Pb6SSe5 in C2/m, -1% biaxial strain in the (100) plane | GFN1-xTB (tight binding) | minimum optical phonon frequency ω_min at the Γ point (imaginary modes negative) -69.19 cm⁻¹
Cu2ZrSe3 in C2/m | hybrid DFT (HSE06) | crystal density 5.868 g/cm3 | mean nearest-neighbor separation 2.448 angstrom | a-axis length 19.30 angstrom | lattice parameter b 3.889 angstrom | c-axis lattice parameter 6.905 angstrom | conventional unit cell angle β 96.17 °